We ran r2SCAN on an isolated [2-1-10] wire in vacuum, 0.98 nm in diameter, of Pd2Al3 (#164) (20-atom Al12Pd8 repeat unit) (remark: this method missed its lab check on elements' work functions) and found that its work function Φ is 4.26 eV.
We ran PBEsol on rescaled r²SCAN geometries on an isolated 1.27 nm thick (10-10) slab of titanium (Ti) (#194) (10 atomic layers, Ti termination top and bottom, bulk-truncated d_12 = 0.85 Å) (remark: this method missed its lab check on elements' work functions) and found that its work function Φ is 3.97 eV.
When an isolated 0.67 nm thick (0001) slab of rhenium (Re) (#194) (3-layer slab) is calculated with RPBE on rescaled r²SCAN geometries (remark: this method missed its lab check on elements' work functions), the work function Φ is 4.89 eV.
We ran RPBE on rescaled r²SCAN geometries on an isolated [100] wire in vacuum, 0.62 nm in diameter, of zirconium trialuminide (Al3Zr) (#139) (D0₂₃ structure, 7 atoms per repeat unit, composition Al5Zr2) (remark: this method missed its lab check on elements' work functions) and found that its work function Φ is 3.85 eV.
We ran r2SCAN on a free-standing 1.84 nm thick (100) film of NbP (I41md) (11 atomic layers) (remark: this method missed its lab check on elements' work functions; magnetic here, unlike the bulk, perhaps spuriously) and found that its work function Φ is 4.69 eV.
When an Al/Cu-terminated η2-CuAl(001) slab (axes b < c < a) with adsorbed AlCl (1.23 nm² surface supercell) is calculated with rev-vdW-DF2 (remark: at best metastable in rev-vdW-DF2), the Φ(θ = 9.7 nm⁻²) is 5.06 eV and the q_Bader per adsorbate (average, 9.7 nm⁻²) is 0.26 e.
When an isolated 0.71 nm thick (111) slab of gold (Au) (#225) (3 atomic layers thick, top surface covered by an ordered chlorine overlayer at 6.8 atoms nm⁻²) is calculated with RPBE on rescaled r²SCAN geometries (remark: this method missed its lab check on elements' work functions), the WF (avg. of top and bottom faces) is 5.59 eV.
When an isolated 1.13 nm thick (11-20) slab of molybdenum phosphide (MoP) (#187) (7 atomic layers thick, top surface covered by an ordered oxygen overlayer at 5.6 atoms nm⁻²) is calculated with PBEsol on rescaled r²SCAN geometries (remark: this method missed its lab check on elements' work functions), the WF (avg. of top and bottom faces) is 5.38 eV.